Calculated properties

When N at the coincidence interface between Mo(110) and bilayer graphene (one solute atom per 1.12 nm², matched at 16:22 surface cells, rotated by 6.2°, graphene strained by -0.1% and -2.6%) is calculated with r2SCAN+rVV10 (remark: not checked against measurements; an idealized interface, with no sites tried inside the graphene), the min E_seg vs. interstitial solute in bulk Mo (E_seg < 0: segregation favored) is -1.65 eV.